Calculated properties

(101̄1)-oriented Pt₂PdLa surface in R3̄m by DFT (PBEsol) => surface energy 1.57 J/m2
ordered Mg₀.₄Cd₀.₆Se in I4̄m2 by r2SCAN+rVV10 => volume 27.4 Å³/atom
Al₂Mg₂NaSbTe₄ in C2 by r2SCAN+rVV10 => volume 32.6 Å³/atom
Re₂W₇B₄C₇ in Pmm2 by r2SCAN meta-GGA => formation energy -0.23 eV/atom
Ga₂Rb₂Se₃ in C2/m by HSE06 hybrid DFT => theoretical band gap 2.01 eV
(101̄)-oriented Zn₂₄Se₆S₁₇ surface in Pm by r2SCAN meta-GGA => surface energy 0.60 J/m2
GaTi2VO8 in Pc by r2SCAN+rVV10 => net magnetic moment 0.00 μB/atom
AlZr₄N₂ in Cmcm by r2SCAN meta-GGA => formation energy -1.29 eV/atom
Ni12In2AlTe2 in I4mm by DFT (PBEsol) => shear modulus 61 GPa, Young's modulus 160 GPa
Sc₃YS₆ in Ia3̄ by r2SCAN meta-GGA => shear modulus 32 GPa, Young's modulus 84 GPa
WSc₆N₈ in Fmm2, He interstitial by r2SCAN meta-GGA (remark: in a cell of 15 atoms) => binding energy of one added He atom -0.71 eV, volume that one added He atom takes up 1.9 Å³
NdOsGeSi2 in I4mm by r2SCAN meta-GGA => shear modulus 62 GPa, Young's modulus 160 GPa